{"formula": "ZnBe4S5", "sg": "Cm", "xc": "HSE06", "volume [Å³/atom]": 15}
{"formula": "CuInGa3", "sg": "I4mm", "xc": "r2SCAN", "volume [Å³/atom]": 18}
{"formula": "Mg2GeS4", "sg": "Pnma", "xc": "r2SCAN", "volume [Å³/atom]": 21}
{"formula": "ThBeB5", "sg": "P4mm", "xc": "r2SCAN", "volume [Å³/atom]": 11}